According to DFT (PBEsol), NaLi2N3O6 (space group Imm2) has a calculated density of 2.168 g/cc, an average distance from each atom to its closest neighbor of 1.510 Å, an a-axis lattice constant of 5.156 Å, a b-axis lattice constant of 9.891 Å, a lattice parameter c of 5.253 Å and a mean bond length at the Na site for 7-fold coordination of 2.405 Å.
According to DFT (PBEsol), BaCaZrHfO6 (space group F-43m) has a calculated density of 6.426 g/cc, an average distance from each atom to its closest neighbor of 2.227 Å, an a-axis lattice constant of 8.249 Å, a mean bond length at the Ba site for 12-fold coordination of 2.917 Å and a mean bond length at the Ca site for 12-fold coordination of 2.917 Å.